Computed values

PBEsol predicts that Fe2 Y3 (P6₃/m, hexagonal) has an average nearest-neighbor distance of 2.705 Å, a c-axis lattice parameter of 4.140 Å and a mean separation ⟨d⟩ between iron and its 2 closest neighbors of 2.491 Å.

PBEsol gives an As1 In2 N1(112̄0) slab (P3m1, trigonal) (t_film = 5.8 Å) an average nearest-neighbor distance of 2.241 Å, a slab thickness d between the centres of the outermost atoms of 4.849 Å and a separation of the closest pair of atoms of 2.075 Å.

PBE gives the (100) surface of PdNi (Pmmn) (6.7 Å film) an average nearest-neighbor distance of 2.481 Å, a slab thickness d between the centres of the outermost atoms of 5.423 Å and a separation of the closest pair of atoms of 2.432 Å.

PBE+D3(BJ) predicts that a sheet of TlGaSSe (P3m1) (1 layer) has an average nearest-neighbor distance of 2.539 Å, a distance between the outermost atomic planes of 5.120 Å and an a of 3.836 Å.

PBE predicts that the (110) surface of In2PAs (I-42d) (4.3 Å film) has an average nearest-neighbor distance of 2.550 Å, a slab thickness d between the centres of the outermost atoms of 2.834 Å and a separation of the closest pair of atoms of 2.515 Å.

PBE gives an Al1 Cu2 In1 Se4(112̄0) slab (P3̄m1, trigonal) (t_film = 5.9 Å) an average nearest-neighbor distance of 2.408 Å, a slab thickness d between the centres of the outermost atoms of 4.332 Å and a separation of the closest pair of atoms of 2.338 Å.

PBE+D3(BJ) predicts that an atomically thin sheet of Mo1 Se1 Te1 (Cm, monoclinic) (2-layer slab) has an average nearest-neighbor distance of 2.596 Å, a distance between the outermost atomic planes of 10.39 Å and an avg. interlayer spacing of 6.792 Å.

PBEsol gives a rock salt sodium chloride(001) slab (t_film = 5.6 Å) an average nearest-neighbor distance of 2.761 Å, a slab thickness d between the centres of the outermost atoms of 2.914 Å and a separation of the closest pair of atoms of 2.761 Å.

PBEsol gives an Ag1 La1 Sb2(100) slab (P4/nmm, tetragonal) (t_film = 8.8 Å) an average nearest-neighbor distance of 2.888 Å, a slab thickness d between the centres of the outermost atoms of 7.201 Å and a separation of the closest pair of atoms of 2.671 Å.

r²SCAN predicts that an Ag1 Cl2 Li1(101̄0) slab (R3̄m, rhombohedral) (t_film = 8.6 Å) has an average nearest-neighbor distance of 2.432 Å, a slab thickness d between the centres of the outermost atoms of 9.085 Å and a separation of the closest pair of atoms of 2.235 Å.

PBEsol gives the (100) surface of Co2HfSi2 (I4/mmm) (5.5 Å film) an average nearest-neighbor distance of 2.316 Å, a slab thickness d between the centres of the outermost atoms of 4.017 Å and a separation of the closest pair of atoms of 2.163 Å.

PBE predicts that a Pb4 S3 Se1(101̄0) slab (R3̄m, rhombohedral) (t_film = 4.9 Å) has an average nearest-neighbor distance of 2.777 Å, a slab thickness d between the centres of the outermost atoms of 3.228 Å and a separation of the closest pair of atoms of 2.714 Å.

PBEsol predicts that a Ge1 Ni1 Pd1(100) slab (P4/nmm, tetragonal) (t_film = 3.6 Å) has an average nearest-neighbor distance of 2.414 Å, a slab thickness d between the centres of the outermost atoms of 2.010 Å and a separation of the closest pair of atoms of 2.377 Å.

PBE gives an Al1 Ga1 P2(112̄0) slab (R3m, rhombohedral) (t_film = 5.8 Å) an average nearest-neighbor distance of 2.357 Å, a slab thickness d between the centres of the outermost atoms of 4.306 Å and a separation of the closest pair of atoms of 2.338 Å.

PBE gives a beta-tin silicon(110) slab (I4₁/amd, tetragonal) (t_film = 6.8 Å) an average nearest-neighbor distance of 2.443 Å, a slab thickness d between the centres of the outermost atoms of 5.077 Å and a separation of the closest pair of atoms of 2.443 Å.

rVV10 predicts that a sheet of 2H-SnS2 (P-3m1) (3 layers) has an average nearest-neighbor distance of 2.622 Å, a distance between the outermost atomic planes of 14.69 Å and an avg. interlayer spacing of 5.852 Å.

PBEsol gives the (11-20) surface of Mg4GaBi (R-3m) (4.7 Å film) an average nearest-neighbor distance of 2.703 Å, a slab thickness d between the centres of the outermost atoms of 3.024 Å and a separation of the closest pair of atoms of 2.631 Å.

PBE predicts that a Li3 Mg2(001) slab (C2/m, monoclinic) (t_film = 8.9 Å) has an average nearest-neighbor distance of 2.870 Å, a slab thickness d between the centres of the outermost atoms of 7.954 Å and a separation of the closest pair of atoms of 2.732 Å.

PBE predicts that a Cr1 N3 Sr3(0001) slab (P6₃/m, hexagonal) (t_film = 10.5 Å) (remark: doubtful) has an average nearest-neighbor distance of 2.116 Å, a slab thickness d between the centres of the outermost atoms of 7.843 Å and a separation of the closest pair of atoms of 1.727 Å.

r²SCAN gives the (010) surface of Ga2AlAs3 (Imm2) (6.0 Å film) an average nearest-neighbor distance of 2.437 Å, a slab thickness d between the centres of the outermost atoms of 4.450 Å and a separation of the closest pair of atoms of 2.423 Å.

PBE predicts that a (110) slab of Al1 Ni1 (approximately 10 Å thick, with Ti on the outermost Al sites) has an average nearest-neighbor distance of 2.478 Å, a distance between the outermost atomic planes of 8.553 Å and a distance from a substituted site to the nearest host atom in the film of 2.523 Å.

PBEsol predicts that a vanadium digermanide(0001) slab (P6₂22, hexagonal) (t_film = 10.9 Å) has an average nearest-neighbor distance of 2.532 Å, a slab thickness d between the centres of the outermost atoms of 9.015 Å and a separation of the closest pair of atoms of 2.477 Å.

PBEsol predicts that the (11-20) surface of CdZnO2 (R3m) (8.4 Å film) has an average nearest-neighbor distance of 1.971 Å, a slab thickness d between the centres of the outermost atoms of 7.148 Å and a separation of the closest pair of atoms of 1.856 Å.

PBEsol predicts that the (111) surface of Cu3Pt (Pm-3m) (6.4 Å film) has an average nearest-neighbor distance of 2.555 Å, a slab thickness d between the centres of the outermost atoms of 4.209 Å and a separation of the closest pair of atoms of 2.543 Å.